Compound & Space group & Functional & Volume [Å³/atom] \\
\hline
PbGeO2 & Cm & DFT-LDA & 16 \\
Pb2ZrHfO6 & Pmm2 & DFT (PBE) & 15 \\